## MnCoPt3Ni3 (P-4m2), neutral Pt on the Ni site (Pt_Ni) (next to 2 Co, 2 Mn, 2 Ni and 6 Pt), 32-atom supercell
LDA results
remark: doubtful
net spin moment of the cell: 1.449 μB

## (001) titanium nitride surface, 12.6-Å-thick slab
PW91 results
density of states within about 0.2 eV of the Fermi level: 0.354 states/eV per atom

## (11-20) BeZn2SSe2 surface (P3m1), 9.5-Å-thick slab
PBEsol+D3(BJ) results
ionization potential: 5.77 eV

## (100) AlNO4 surface (I-4), 6.9-Å-thick slab
PBE+D3 results
ionization potential: 6.90 eV

## TiBr3 (P-1), sheet, 1 layer
PBE+D3(BJ) results
cleavage energy: 0.25 J/m2

## antimony trisulfide (Pnma)
GLLB-SC results
remark: doubtful
hole mass (harmonic mean over directions): 0.578 m_e

## (11-20) GaAlP2 surface (P3m1), 9.6-Å-thick slab
GGA-PBEsol results
remark: doubtful: it includes the strain energy of another functional's geometry
surface energy: 0.86 J/m2

## CdHg3SeTe3 (Pmm2), neutral Cd interstitial (Cd_i), relative to the pure elements, supercell of 32 atoms
PET-OMAD-S (machine-learned potential) results
formation energy: 0.74 eV